First-principles data

formula; symmetry; functional; mean distance from Al to its 7 nearest neighbours [Å]; mean distance from Ga to its 7 nearest neighbours [Å]
La2Pt8Cu2Al3Ga; Pm, No. 6; r2SCAN; 2.593; 2.618